Computed values

According to HSE06, as a correction to r²SCAN+rVV10, the (010) face of molybdite (molybdenum trioxide) has an ionization energy (HSE06) of 9.59 eV and a hybrid-functional (HSE06) electron affinity at the most stable facet of 6.15 eV. As measured, MoO3 (Pnma) has an ionisation energy of 9.5 eV and an electron affinity of 6.4 eV.
At the r²SCAN level, the (10-14) face of Th2GeTe in R-3m, no. 166 shows a surface energy of 0.8 J m-2.
At the r²SCAN+U level, Mg3V5O8 in R-3m, no. 166 shows a maximum atomic magnetic moment μ_max of 2.19 μ_B, a saturation magnetization of 0.00 T and an energy by which FM order is favored over the best competing order of -263.9 meV per magnetic atom.
At the r²SCAN+U, at the ground state's structure level, LaAlBr6 in P-1, no. 2 shows a predicted Ce³⁺ 5d level position below the host CBM of 0.82 eV.
At the HSE level, Li2GaBS4 in Pc, no. 7 shows a calculated E_gap of 4.3 eV.
At the r²SCAN+D4 level, the (0001) face of Al2SiS2 in P-3m1, no. 164 shows a surface energy of 0.1 J m-2.
At the r²SCAN+rVV10 level, HgAu2SiTe4 in P-4, no. 81 shows a ΔHf of 0.0 eV/atom.
At the r²SCAN+rVV10 level, AgSb2Te3Cl in P2_1/m, no. 11 shows a bulk modulus B of 35 GPa.
According to r²SCAN, Ba3PtZrSe2S4 in Cc, no. 9 has a shear elastic modulus of 22 GPa and an elastic modulus of 56 GPa.
According to r²SCAN, SrLaZnSbO6 in Pc has a V/N of 13 Å³ per atom.
According to r²SCAN+rVV10, the (10-10) surface of NaSnN in P63mc has a surface energy of 1.0 J m-2.
According to r²SCAN, Zr11Ge5O32 in P-4, no. 81 has a shear elastic modulus of 70 GPa and an elastic modulus of 189 GPa.
According to r²SCAN, Rh2CuBi6 in Cm, no. 8 has a ΔHf of -0.1 eV/atom.
At the r²SCAN level, Ta12Nb3Hg3N7 in P-31m, no. 162 shows a bulk modulus B of 237 GPa.
At the r²SCAN level, AuIn2 in Fm-3m shows a net magnetic moment μ of 0.0 Bohr magnetons per atom.
At the r²SCAN+rVV10 level, InSe2 in C2/m, no. 12 shows a ΔHf of -0.5 eV/atom.
According to HSE, V3(BO3)2 in P-31c has a V/N of 10 Å³ per atom.
According to r²SCAN, Ba10La2Cu3O6N6 in C2/m, no. 12 has a ΔHf of -1.6 eV/atom.
According to r²SCAN, Nb6AsSeS6 in Pm, no. 6 has a calculated E_gap of 0.0 eV.
According to r²SCAN, Mg3WO6 in Pa-3, no. 205 has a V/N of 12 Å³ per atom.
According to r²SCAN, KTi5As6 in R-3m has a bulk modulus B of 84 GPa.
At the r²SCAN+rVV10 level, the (110) surface of BeGa2GeAs4 in I-42m shows a surface energy of 1.0 J m-2.
According to r²SCAN, KMnW2O8 in P-1, no. 2 has an OH adsorption free energy of 1.25 eV, an oxygen evolution overpotential η of 0.44 V, a ΔG_O* − ΔG_OH* of 1.67 eV and an absolute deviation of the OH* → O* reaction free energy from 1.6 eV of 0.07 eV.
At the HSE level, Ca5Tc6O24 in C2 (remark: the magnetic order is undecided) shows a maximum atomic magnetic moment μ_max of 0.42 μ_B, a saturation magnetization of 0.05 T and an energy by which FM order is favored over the best competing order of -3 meV per magnetic atom.